First-principles data

Q: What does DFT (r2SCAN) give for ZnAlB (P-3m1)?
A: The EFG tensor eigenvalue Vzz for Zn is -5.14 ×10²¹ V/m², the Zn quadrupolar asymmetry parameter ηQ is 0.00, the Zn quadrupolar coupling constant CQ (absolute value) is 15.2 MHz, the frequency of the uppermost Zn NQR line is 4.55 MHz, the EFG tensor eigenvalue Vzz for Al is -0.79 ×10²¹ V/m² and the Al quadrupolar asymmetry parameter ηQ is 0.00.

Q: What does r2SCAN+rVV10 give for C11H11NO6 (P-1)?
A: The EFG tensor eigenvalue Vzz for N is -2.40 ×10²¹ V/m², the N quadrupolar asymmetry parameter ηQ is 0.16, the N quadrupolar coupling constant CQ (absolute value) is 1.18 MHz and the frequency of the uppermost N NQR line is 0.936 MHz.

Q: What does DFT (r2SCAN) give for LiRhF6 (R-3)?
A: The EFG tensor eigenvalue Vzz for Li is -0.049 ×10²¹ V/m², the Li quadrupolar asymmetry parameter ηQ is 0.82, the Li quadrupolar coupling constant CQ (absolute value) is 0.047 MHz, the frequency of the uppermost Li NQR line is 0.026 MHz, the EFG tensor eigenvalue Vzz for Rh is 23.3 ×10²¹ V/m² and the Rh quadrupolar asymmetry parameter ηQ is 0.29.

Q: What does DFT (r2SCAN) give for Mg3NiRh2Zn3 (P-62m)?
A: The EFG tensor eigenvalue Vzz for Mg is 1.12 ×10²¹ V/m², the Mg quadrupolar asymmetry parameter ηQ is 0.91, the Mg quadrupolar coupling constant CQ (absolute value) is 5.39 MHz, the frequency of the uppermost Mg NQR line is 1.45 MHz, the EFG tensor eigenvalue Vzz for Ni is 0.51 ×10²¹ V/m² and the Ni quadrupolar asymmetry parameter ηQ is 0.00.

Task: estimate the DFT (r2SCAN) result for SrAg3Al2 (Pnma).
Answer: EFG tensor eigenvalue Vzz for Sr 3.30 ×10²¹ V/m², Sr quadrupolar asymmetry parameter ηQ 0.97, Sr quadrupolar coupling constant CQ (absolute value) 24.3 MHz, frequency of the uppermost Sr NQR line 3.72 MHz, EFG tensor eigenvalue Vzz for Al -0.91 ×10²¹ V/m² and Al quadrupolar asymmetry parameter ηQ 0.65

Task: estimate the DFT (r2SCAN) result for Ba2Mg4GaGe3 (P-4m2).
Answer: EFG tensor eigenvalue Vzz for Ba 3.99 ×10²¹ V/m², Ba quadrupolar asymmetry parameter ηQ 0.50, Ba quadrupolar coupling constant CQ (absolute value) 22.8 MHz, frequency of the uppermost Ba NQR line 11.9 MHz, EFG tensor eigenvalue Vzz for Ga -12.7 ×10²¹ V/m² and Ga quadrupolar asymmetry parameter ηQ 0.00

Q: What does r2SCAN+U give for SrBiMnFeO6 (R3)?
A: The EFG tensor eigenvalue Vzz for Fe is 1.69 ×10²¹ V/m² and the Fe quadrupolar asymmetry parameter ηQ is 0.00.

Task: estimate the DFT (r2SCAN) result for Y3Rh4B4C3 (I4/mmm).
Answer: EFG tensor eigenvalue Vzz for Rh 9.37 ×10²¹ V/m² and Rh quadrupolar asymmetry parameter ηQ 0.03

Q: What does DFT (r2SCAN) give for La2NH3 (C2/m)?
A: The EFG tensor eigenvalue Vzz for N is -0.82 ×10²¹ V/m², the N quadrupolar asymmetry parameter ηQ is 0.46, the N quadrupolar coupling constant CQ (absolute value) is 0.404 MHz and the frequency of the uppermost N NQR line is 0.350 MHz.

Q: What does DFT (r2SCAN) give for AgNbMoO6 (P-31c)?
A: The EFG tensor eigenvalue Vzz for Ag is 1.27 ×10²¹ V/m², the Ag quadrupolar asymmetry parameter ηQ is 0.00, the EFG tensor eigenvalue Vzz for Nb is 1.07 ×10²¹ V/m², the Nb quadrupolar asymmetry parameter ηQ is 0.00, the Nb quadrupolar coupling constant CQ (absolute value) is 8.28 MHz and the frequency of the uppermost Nb NQR line is 1.38 MHz.

Task: estimate the r2SCAN+U+rVV10 result for Cs2KFeCl6 (Fm-3m).
Answer: EFG tensor eigenvalue Vzz for Cl 9.80 ×10²¹ V/m², Cl quadrupolar asymmetry parameter ηQ 0.00, Cl quadrupolar coupling constant CQ (absolute value) 19.4 MHz and frequency of the uppermost Cl NQR line 9.68 MHz

Q: What does DFT (r2SCAN) give for Ca3Ga2Al3 (P63/mmc)?
A: The EFG tensor eigenvalue Vzz for Ga is -2.92 ×10²¹ V/m², the Ga quadrupolar asymmetry parameter ηQ is 0.00, the Ga quadrupolar coupling constant CQ (absolute value) is 12.1 MHz, the frequency of the uppermost Ga NQR line is 6.04 MHz, the EFG tensor eigenvalue Vzz for Al is -0.79 ×10²¹ V/m² and the Al quadrupolar asymmetry parameter ηQ is 0.13.

Q: What does DFT (r2SCAN) give for LaMg4Pd2 (Cmmm)?
A: The EFG tensor eigenvalue Vzz for La is 6.52 ×10²¹ V/m², the La quadrupolar asymmetry parameter ηQ is 0.13, the La quadrupolar coupling constant CQ (absolute value) is 32.5 MHz, the frequency of the uppermost La NQR line is 6.95 MHz, the EFG tensor eigenvalue Vzz for Pd is -7.14 ×10²¹ V/m² and the Pd quadrupolar asymmetry parameter ηQ is 0.09.

Q: What does DFT (r2SCAN) give for HfFe3B2 (P6/mmm)?
A: The EFG tensor eigenvalue Vzz for B is -1.17 ×10²¹ V/m², the B quadrupolar asymmetry parameter ηQ is 0.00, the B quadrupolar coupling constant CQ (absolute value) is 1.15 MHz and the frequency of the uppermost B NQR line is 0.573 MHz.

Task: estimate the DFT (r2SCAN) result for Sc4Nb2Si3C3 (C2/c).
Answer: EFG tensor eigenvalue Vzz for Nb 2.05 ×10²¹ V/m², Nb quadrupolar asymmetry parameter ηQ 0.52, Nb quadrupolar coupling constant CQ (absolute value) 15.9 MHz and frequency of the uppermost Nb NQR line 2.58 MHz

Task: estimate the DFT (r2SCAN) result for BiAlO3 (P4mm).
Answer: EFG tensor eigenvalue Vzz for Bi -19.5 ×10²¹ V/m², Bi quadrupolar asymmetry parameter ηQ 0.00, Bi quadrupolar coupling constant CQ (absolute value) 199 MHz, frequency of the uppermost Bi NQR line 33.2 MHz, EFG tensor eigenvalue Vzz for Al -0.048 ×10²¹ V/m² and Al quadrupolar asymmetry parameter ηQ 0.00